DFT results

Rb2NaVOF5 [I4mm], at 300 K by r2SCAN+U → intragrain lattice thermal conductivity along a for a grain size of 100 nm 1.6 W m-1 K-1, intragrain lattice thermal conductivity along b for a grain size of 100 nm 1.6 W m-1 K-1, lattice thermal conductivity κ$_{L}$ of an individual 100 nm crystallite along the c axis 1.5 W m-1 K-1
rhombohedral CaZn(CO$_{3}$)$_{2}$ [R-3, No. 148], temp. 300 K by DFT (r2SCAN) → intragrain lattice thermal conductivity along a for a grain size of 100 nm 3.7 W m-1 K-1, intragrain lattice thermal conductivity along b for a grain size of 100 nm 3.7 W m-1 K-1, lattice thermal conductivity κ$_{L}$ of an individual 100 nm crystallite along the c axis 2.8 W m-1 K-1
Bi4Ti3O12 [Pc], at 300 K by DFT (r2SCAN) → intragrain lattice thermal conductivity along a for a grain size of 100 nm 0.86 W m-1 K-1, intragrain lattice thermal conductivity along b for a grain size of 100 nm 1.4 W m-1 K-1, lattice thermal conductivity κ$_{L}$ of an individual 100 nm crystallite along the c axis 1.5 W m-1 K-1
monoclinic Y$_{4}$OsBr$_{4}$ [C2/c, No. 15], temp. 300 K by r2SCAN+rVV10 → intragrain lattice thermal conductivity along a for a grain size of 100 nm 0.86 W m-1 K-1, intragrain lattice thermal conductivity along b for a grain size of 100 nm 0.85 W m-1 K-1, lattice thermal conductivity κ$_{L}$ of an individual 100 nm crystallite along the c axis 2.1 W m-1 K-1
NaInO2 [R-3m], at 300 K by DFT (r2SCAN) → intragrain lattice thermal conductivity along a for a grain size of 100 nm 10 W m-1 K-1, intragrain lattice thermal conductivity along b for a grain size of 100 nm 10 W m-1 K-1, lattice thermal conductivity κ$_{L}$ of an individual 100 nm crystallite along the c axis 3.2 W m-1 K-1
monoclinic CrSbSe$_{4}$ [C2/m, No. 12], temp. 600 K by r2SCAN+rVV10 (remark: metallic, and in good metals electrons carry most of the heat; the lattice part leaves out scattering by electrons, so may be too high) → intragrain lattice thermal conductivity along a for a grain size of 100 nm 0.65 W m-1 K-1, intragrain lattice thermal conductivity along b for a grain size of 100 nm 5.8 W m-1 K-1, lattice thermal conductivity κ$_{L}$ of an individual 100 nm crystallite along the c axis 4.7 W m-1 K-1
monoclinic CaO$_{2}$ [C2/c, No. 15], temp. 300 K by DFT (r2SCAN) → intragrain lattice thermal conductivity along a for a grain size of 100 nm 11 W m-1 K-1, intragrain lattice thermal conductivity along b for a grain size of 100 nm 11 W m-1 K-1, lattice thermal conductivity κ$_{L}$ of an individual 100 nm crystallite along the c axis 9.2 W m-1 K-1
orthorhombic Ti$_{2}$VO$_{4}$ [Fdd2, No. 43], temp. 600 K by r2SCAN+U → intragrain lattice thermal conductivity along a for a grain size of 100 nm 3.9 W m-1 K-1, intragrain lattice thermal conductivity along b for a grain size of 100 nm 3.2 W m-1 K-1, lattice thermal conductivity κ$_{L}$ of an individual 100 nm crystallite along the c axis 4.9 W m-1 K-1
InCr2F6 [C2], at 300 K by r2SCAN+U → intragrain lattice thermal conductivity along a for a grain size of 100 nm 0.91 W m-1 K-1, intragrain lattice thermal conductivity along b for a grain size of 100 nm 0.93 W m-1 K-1, lattice thermal conductivity κ$_{L}$ of an individual 100 nm crystallite along the c axis 0.44 W m-1 K-1
hexagonal LiSrPO$_{4}$ [P6$_{1}$, No. 169], temp. 600 K by DFT (r2SCAN) → intragrain lattice thermal conductivity along a for a grain size of 100 nm 1.1 W m-1 K-1, intragrain lattice thermal conductivity along b for a grain size of 100 nm 1.1 W m-1 K-1, lattice thermal conductivity κ$_{L}$ of an individual 100 nm crystallite along the c axis 1.2 W m-1 K-1
Na2ZrGe2O7 [P-1], at 300 K by DFT (r2SCAN) → intragrain lattice thermal conductivity along a for a grain size of 100 nm 1.7 W m-1 K-1, intragrain lattice thermal conductivity along b for a grain size of 100 nm 1.4 W m-1 K-1, lattice thermal conductivity κ$_{L}$ of an individual 100 nm crystallite along the c axis 1.6 W m-1 K-1
orthorhombic NaGe$_{2}$N$_{3}$ [Cmc2$_{1}$, No. 36], temp. 600 K by DFT (r2SCAN) → intragrain lattice thermal conductivity along a for a grain size of 100 nm 6.4 W m-1 K-1, intragrain lattice thermal conductivity along b for a grain size of 100 nm 8.0 W m-1 K-1, lattice thermal conductivity κ$_{L}$ of an individual 100 nm crystallite along the c axis 8.8 W m-1 K-1
MgIn4SnS8 [R3m], at 300 K by DFT (r2SCAN) (remark: metallic, and in good metals electrons carry most of the heat; the lattice part leaves out scattering by electrons, so may be too high) → intragrain lattice thermal conductivity along a for a grain size of 100 nm 1.4 W m-1 K-1, intragrain lattice thermal conductivity along b for a grain size of 100 nm 1.4 W m-1 K-1, lattice thermal conductivity κ$_{L}$ of an individual 100 nm crystallite along the c axis 1.5 W m-1 K-1
monoclinic K$_{2}$PdF$_{4}$ [C2/m, No. 12], temp. 300 K by DFT (r2SCAN) → intragrain lattice thermal conductivity along a for a grain size of 100 nm 1.2 W m-1 K-1, intragrain lattice thermal conductivity along b for a grain size of 100 nm 1.9 W m-1 K-1, lattice thermal conductivity κ$_{L}$ of an individual 100 nm crystallite along the c axis 1.2 W m-1 K-1
FeGaF₆ [R3̄], 300 K by r2SCAN+U → intragrain lattice thermal conductivity along a for a grain size of 100 nm 5.9 W m-1 K-1, intragrain lattice thermal conductivity along b for a grain size of 100 nm 5.9 W m-1 K-1, lattice thermal conductivity κ$_{L}$ of an individual 100 nm crystallite along the c axis 8.0 W m-1 K-1
monoclinic KYP$_{4}$O$_{12}$ [C2/c, No. 15], temp. 300 K by DFT (r2SCAN) → intragrain lattice thermal conductivity along a for a grain size of 100 nm 1.3 W m-1 K-1, intragrain lattice thermal conductivity along b for a grain size of 100 nm 1.2 W m-1 K-1, lattice thermal conductivity κ$_{L}$ of an individual 100 nm crystallite along the c axis 1.2 W m-1 K-1
tetragonal Zn$_{2}$GeSiN$_{4}$ [I-4, No. 82], temp. 300 K by DFT (r2SCAN) → intragrain lattice thermal conductivity along a for a grain size of 100 nm 14 W m-1 K-1, intragrain lattice thermal conductivity along b for a grain size of 100 nm 14 W m-1 K-1, lattice thermal conductivity κ$_{L}$ of an individual 100 nm crystallite along the c axis 14 W m-1 K-1
monoclinic LiCa$_{2}$SiN$_{3}$ [P2$_{1}$/c, No. 14], temp. 600 K by DFT (r2SCAN) → intragrain lattice thermal conductivity along a for a grain size of 100 nm 1.6 W m-1 K-1, intragrain lattice thermal conductivity along b for a grain size of 100 nm 1.9 W m-1 K-1, lattice thermal conductivity κ$_{L}$ of an individual 100 nm crystallite along the c axis 2.3 W m-1 K-1
hexagonal MoI$_{3}$ [P6$_{3}$/mcm, No. 193], temp. 600 K by r2SCAN+U+rVV10 → intragrain lattice thermal conductivity along a for a grain size of 100 nm 0.24 W m-1 K-1, intragrain lattice thermal conductivity along b for a grain size of 100 nm 0.24 W m-1 K-1, lattice thermal conductivity κ$_{L}$ of an individual 100 nm crystallite along the c axis 2.4 W m-1 K-1
tetragonal SrLaAlO$_{4}$ [I4mm, No. 107], temp. 300 K by DFT (r2SCAN) → intragrain lattice thermal conductivity along a for a grain size of 100 nm 6.4 W m-1 K-1, intragrain lattice thermal conductivity along b for a grain size of 100 nm 6.4 W m-1 K-1, lattice thermal conductivity κ$_{L}$ of an individual 100 nm crystallite along the c axis 4.5 W m-1 K-1
hexagonal Na$_{3}$La$_{9}$O$_{3}$(BO$_{3}$)$_{8}$ [P-62m, No. 189], temp. 300 K by DFT (r2SCAN) → intragrain lattice thermal conductivity along a for a grain size of 100 nm 1.8 W m-1 K-1, intragrain lattice thermal conductivity along b for a grain size of 100 nm 1.8 W m-1 K-1, lattice thermal conductivity κ$_{L}$ of an individual 100 nm crystallite along the c axis 1.6 W m-1 K-1
orthorhombic ScGaS$_{3}$ [Pnma, No. 62], temp. 300 K by DFT (r2SCAN) → intragrain lattice thermal conductivity along a for a grain size of 100 nm 2.1 W m-1 K-1, intragrain lattice thermal conductivity along b for a grain size of 100 nm 9.7 W m-1 K-1, lattice thermal conductivity κ$_{L}$ of an individual 100 nm crystallite along the c axis 2.6 W m-1 K-1
rhombohedral Ba$_{7}$Ge(BO$_{3}$)$_{6}$ [R-3, No. 148], temp. 300 K by DFT (r2SCAN) → intragrain lattice thermal conductivity along a for a grain size of 100 nm 1.0 W m-1 K-1, intragrain lattice thermal conductivity along b for a grain size of 100 nm 1.0 W m-1 K-1, lattice thermal conductivity κ$_{L}$ of an individual 100 nm crystallite along the c axis 1.1 W m-1 K-1
Ca2CdTeO6 [P21/c], at 300 K by DFT (r2SCAN) → intragrain lattice thermal conductivity along a for a grain size of 100 nm 2.0 W m-1 K-1, intragrain lattice thermal conductivity along b for a grain size of 100 nm 2.1 W m-1 K-1, lattice thermal conductivity κ$_{L}$ of an individual 100 nm crystallite along the c axis 1.9 W m-1 K-1
monoclinic Ag$_{2}$Mg$_{3}$F$_{8}$ [C2/m, No. 12], temp. 300 K by DFT (r2SCAN) → intragrain lattice thermal conductivity along a for a grain size of 100 nm 1.2 W m-1 K-1, intragrain lattice thermal conductivity along b for a grain size of 100 nm 1.7 W m-1 K-1, lattice thermal conductivity κ$_{L}$ of an individual 100 nm crystallite along the c axis 2.4 W m-1 K-1
hexagonal Ga$_{2}$(HPO$_{3}$)$_{3}$ [P6$_{3}$/m, No. 176], temp. 300 K by DFT (r2SCAN) → intragrain lattice thermal conductivity along a for a grain size of 100 nm 1.2 W m-1 K-1, intragrain lattice thermal conductivity along b for a grain size of 100 nm 1.2 W m-1 K-1, lattice thermal conductivity κ$_{L}$ of an individual 100 nm crystallite along the c axis 4.2 W m-1 K-1
taaffeite (Mg$_{3}$BeAl$_{8}$O$_{16}$), temp. 600 K by DFT (r2SCAN) → intragrain lattice thermal conductivity along a for a grain size of 100 nm 8.0 W m-1 K-1, intragrain lattice thermal conductivity along b for a grain size of 100 nm 8.0 W m-1 K-1, lattice thermal conductivity κ$_{L}$ of an individual 100 nm crystallite along the c axis 6.7 W m-1 K-1
trigonal SrMn$_{2}$F$_{6}$ [P-31m, No. 162], temp. 300 K by r2SCAN+U → intragrain lattice thermal conductivity along a for a grain size of 100 nm 2.6 W m-1 K-1, intragrain lattice thermal conductivity along b for a grain size of 100 nm 2.6 W m-1 K-1, lattice thermal conductivity κ$_{L}$ of an individual 100 nm crystallite along the c axis 2.1 W m-1 K-1
tetragonal MgHgCd$_{2}$S$_{4}$ [I-42m, No. 121], temp. 300 K by r2SCAN+rVV10 → intragrain lattice thermal conductivity along a for a grain size of 100 nm 1.4 W m-1 K-1, intragrain lattice thermal conductivity along b for a grain size of 100 nm 1.4 W m-1 K-1, lattice thermal conductivity κ$_{L}$ of an individual 100 nm crystallite along the c axis 0.99 W m-1 K-1
GeSiAsP [P3m1], at 600 K by r2SCAN+rVV10 → intragrain lattice thermal conductivity along a for a grain size of 100 nm 14 W m-1 K-1, intragrain lattice thermal conductivity along b for a grain size of 100 nm 14 W m-1 K-1, lattice thermal conductivity κ$_{L}$ of an individual 100 nm crystallite along the c axis 0.72 W m-1 K-1
tetragonal SrCrF$_{4}$ [I4/mcm, No. 140], temp. 600 K by r2SCAN+U → intragrain lattice thermal conductivity along a for a grain size of 100 nm 1.6 W m-1 K-1, intragrain lattice thermal conductivity along b for a grain size of 100 nm 1.6 W m-1 K-1, lattice thermal conductivity κ$_{L}$ of an individual 100 nm crystallite along the c axis 1.8 W m-1 K-1
monoclinic La$_{4}$N$_{2}$S$_{3}$ [C2/c, No. 15], temp. 600 K by DFT (r2SCAN) → intragrain lattice thermal conductivity along a for a grain size of 100 nm 0.76 W m-1 K-1, intragrain lattice thermal conductivity along b for a grain size of 100 nm 0.97 W m-1 K-1, lattice thermal conductivity κ$_{L}$ of an individual 100 nm crystallite along the c axis 0.90 W m-1 K-1